Computed values

With r2SCAN0, we obtain for SrInSnH in P3m1, No. 156 a calculated band gap of 1.58 eV.
Calculations on a (110) film of Pd5Sn (about 9 Å thick ({111} on the underlying cubic axes), with Pt for the outermost Pd) with PBEsol yield a calculated band gap of 0.00 eV.
With r2SCAN, we obtain for a (100) film of CaFeNiAs2 (about 8 Å thick) (remark: not the ground state) a calculated band gap of 0.00 eV.
Calculations on TiPdNiSn(110) surface in F-43m, No. 216 (11.0 Å thick) with r2SCAN+rVV10 yield a calculated band gap of 0.00 eV.
With GW (G₀W₀@r2SCAN), we obtain for PbSnTe2 in P21/m, No. 11 a calculated band gap of 0.51 eV.
Calculations on ordered Bi2Se0.5Te2.5 in Imm2, No. 44 with r2SCAN yield a calculated band gap of 0.00 eV.
Calculations on the (001) surface of Zr6Ru5Pd in Immm (13.8 Å film) with HISS yield a calculated band gap of 0.00 eV.
In experiments on Au5Sn (R32), the band gap is 0 eV (a metal, no gap). Calculations on Au5Sn in C2/m, No. 12 with TPSS yield a calculated band gap of 0.00 eV.
With HSEsol, we obtain for Cu2Zn3(010) surface in Fdd2, No. 43 (9.2 Å thick) a calculated band gap of 0.00 eV.
With HSE06, we obtain for a (100) film of CuZn2Al (about 9 Å thick (on the ordered crystal's own axes), with Ga for the outermost Al) a calculated band gap of 0.00 eV.
With PBEsol, we obtain for the (100) surface of Cs2TlSb in Imm2 (9.2 Å film) a calculated band gap of 0.73 eV.
Calculations on HfTi4C2N3(001) surface in C2/m, No. 12 (9.7 Å thick) with HSE06 yield a calculated band gap of 0.00 eV.
Calculations on CuSn2(001) surface in Pnma, No. 62 (5.9 Å thick) with SG4 yield a calculated band gap of 0.00 eV.
Calculations on the (110) surface of Zr3CAs in Cmcm (6.6 Å film) with HSE06 yield a calculated band gap of 0.00 eV.
With HSE06, we obtain for Cu4Cd2SnSiS2Se6 in Cm, No. 8 a calculated band gap of 1.17 eV.
With HSE12, we obtain for MgScIr2Ga2(11-20) surface in P-3m1, No. 164 (8.7 Å thick) a calculated band gap of 0.00 eV.
Calculations on RhCo3Pt in R3m, No. 160 with PBEsol yield a calculated band gap of 0.00 eV.
Calculations on LiCaSb(001) surface in Pnma, No. 62 (4.1 Å thick) with WC yield a calculated band gap of 1.82 eV.
With HSE06, we obtain for the (110) surface of Ti2VSn in P4/mmm (9.3 Å film) a calculated band gap of 0.00 eV.
With HSE06, we obtain for TiW2NbO8 in Cmmm, No. 65 a calculated band gap of 0.00 eV.
Calculations on the (110) surface of AgBi3O4Br2 in Amm2 (7.8 Å film) with HSE12 yield a calculated band gap of 3.22 eV.
Calculations on the (10-10) surface of TaNiSi in P-62m (10.6 Å film) with BEEF-vdW yield a calculated band gap of 0.00 eV.
Calculations on Ni6SnTeSe(100) surface in I4mm, No. 107 (5.6 Å thick) with HSEsol yield a calculated band gap of 0.00 eV.
Calculations on K4Au2PBi in Amm2, No. 38 with HSE06 yield a calculated band gap of 1.53 eV.
With N12, we obtain for SrScPt2Ga2(11-20) surface in P-3m1, No. 164 (8.8 Å thick) a calculated band gap of 0.00 eV.
As measured, bulk SrNi2Ge2 (ThCr2Si2 type, I4/mmm) has a band gap of 0 eV (a metal, no gap). Calculations on SrNi2Ge2(101) surface in I4/mmm, No. 139 (15.3 Å thick) with HSE06 yield a calculated band gap of 0.00 eV.
With HISS, we obtain for In3Al2As4Sb in Imm2, No. 44 a calculated band gap of 1.22 eV.
When bulk PdTe (NiAs type, P63/mmc) is measured, the band gap is 0 eV (a metal, no gap). With HSE06, we obtain for PdTe(11-20) surface in R3m, No. 160 (16.6 Å thick) a calculated band gap of 0.00 eV.
Calculations on the (101) surface of RuCo4Al5 in P4/mmm (11.2 Å film) with PBEsol yield a calculated band gap of 0.00 eV.
With r2SCAN+SOC, we obtain for Ta3TiVC5(110) surface in I4mm, No. 107 (8.7 Å thick) a calculated band gap of 0.00 eV.
Calculations on Pd4AlGaS6 in P1, No. 1 with rSCAN yield a calculated band gap of 0.00 eV.
Calculations on the (11-20) surface of KLi2LuSb2 in P-3m1 (11.5 Å film) with LDA yield a calculated band gap of 0.64 eV.